polar orthorhombic HfO2 (space group Pca2_1), O-site vacancy, charge +1, spin 1/2, on the O site with 3 Hf at a mean 2.10 Å, about C1 symmetry, nucleus: Hf with 6 O at 2.01 to 2.22 Å, 3.95 Å from the atom with the most spin by DD-PBE0 on HSE06 geometries (remark: the electron may be partly the host's own) => net unpaired spin inside the atomic Voronoi polyhedron 0.147 electrons
diamond cubic Si (space group Fd-3m), C at a substitutional site adjacent to interstitial N, charge 0, spin 1/2, about C1 symmetry, nucleus: Si with 4 Si at 2.36 to 2.44 Å, 5.74 Å from the atom with the most spin by PBEsol on HSE06 geometries => net unpaired spin inside the atomic Voronoi polyhedron 0.041 electrons
3C-SiC (space group F-43m), vacancy of C, 3C polytype, charge +1, spin 1/2, about Cs symmetry, nucleus: Si with 3 C at 1.86 to 1.90 Å, with the most spin by r2SCAN on HSE06 geometries => net unpaired spin inside the atomic Voronoi polyhedron 0.165 electrons
beta-Si3N4, Mn substitutional on Si, charge -1, spin 2, about Cs symmetry, nucleus: Si with 4 N at 1.67 to 1.75 Å, 3.08 Å from the atom with the most spin, mean of 4 alike by r2SCAN on HSE06 geometries => net unpaired spin inside the atomic Voronoi polyhedron 0.016 electrons